{"formula": "trigonal Hf6N", "sg": "P-31m", "xc": "DFT (r2SCAN)", "calculated density [g/cm3]": 13.10, "energy above the convex hull of competing phases [meV per atom]": 11, "E_coh per atom [eV/atom]": 6.74, "D(EF) [per eV per atom]": 0.66}
{"formula": "(111) orthorhombic Nb3N surface", "sg": "Pnma", "xc": "DFT (LDA)", "surface energy σ [J m⁻²]": 2.92}